DFT results

Compound; Space group; Method; Remark; Result
CaCuF4; I4/mcm; r2SCAN; -; "Ca phonon band center 231 cm-1; Cu phonon band center 216 cm-1; F phonon band center 291 cm-1"
NdEr3S6; P21/m; r2SCAN; -; constant-volume specific heat capacity at 298 K 0.275 J g⁻¹ K⁻¹
CaMgTi2O6; R3; r2SCAN; signs depend on the cell's orientation; "piezoelectric stress coefficient e11 0.49 C/m2; piezoelectric stress coefficient e14 0.02 C/m2; piezoelectric stress coefficient e15 -0.16 C/m2; piezoelectric stress coefficient e22 -0.08 C/m2; piezoelectric stress coefficient e31 -0.26 C/m2; piezoelectric stress coefficient e33 -0.80 C/m2"
MgZn2MoN4; I-42m; r2SCAN; signs depend on the cell's orientation; "r63^el 2.54 pm/V; r41^el 2.18 pm/V"